Computed values

formula & theory & remark & result \\
\hline
AlP(110) on CaS(100) & r²SCAN+rVV10 & - & work of separation 0.410 J/m²; shortest distance across 2.39 Å; interface dipole 1.26 eV \\
MnAs(10-11) on GaSe(0001) [P6_3/mmc] & r²SCAN+rVV10 & this method failed a lab check: work of separation & work of separation 0.319 J/m² \\
Fm-3m Pt(111) on R-3c Zr3O(0001) & r²SCAN+rVV10 & - & work of separation 6.03 J/m²; shortest distance across 2.53 Å; contact potential 1.41 eV \\
Zr3Te(101) on Cu(110), lattice match 2 & r²SCAN+rVV10 & - & work of separation 2.78 J/m²; shortest distance across 2.48 Å; contact potential -1.02 eV \\
P-3m1 SrMg2Sb2(0001) on R-3 YI3(0001) & r²SCAN+rVV10 & - & work of separation 0.208 J/m²; shortest distance across 3.30 Å; interface dipole 0.360 eV \\
Hf2N2S(0001) on MgI2(0001) & r²SCAN+rVV10 & - & work of separation 0.250 J/m²; shortest distance across 3.56 Å; interface dipole 0.226 eV \\
BaO(100) on Ba2Bi2O5(100) & r²SCAN+rVV10 & - & work of separation 0.391 J/m²; shortest distance across 2.22 Å; interface dipole -1.04 eV \\
Ni(111) on ZnO(0001)A & r²SCAN+rVV10 & this method failed a lab check: work of separation & work of separation 2.46 J/m² \\